| Crystal | Symmetry | System | Functional | Result |
|---|---|---|---|---|
| MnSSe | P2/m | freestanding sheet, number of layers: 2 | rev-vdW-DF2 | vacuum work function 5.53 eV |
| TaNbP2 | Pc | (010) surface, 4.7 Å film | DFT (r2SCAN) | nearest-neighbor distance averaged over all atoms 2.481 angstrom; vertical distance between the film's topmost and bottommost nuclei 3.816 angstrom; shortest interatomic contact 2.448 angstrom |